Computed values

Compound, Symmetry, System, Method, ΔV_rel(H_i) [Å3], Change in total magnetization of the cell upon insertion of one H atom [μB]
orthorhombic ZnCd₂Te₂Se, Cmc2₁, H interstitial (Hᵢ), r2SCAN+rVV10, 21.5, 0.00